DFT-PBE predicts that FeSi in C2/m has a mean atomic volume of 12.2 A^3/atom.

PBE+D3(BJ) predicts that trigonal In4Se3S in P3m1, no. 156 (P3m1 ordering, 0% unlike pairs) has a mean atomic volume of 28.2 A^3/atom.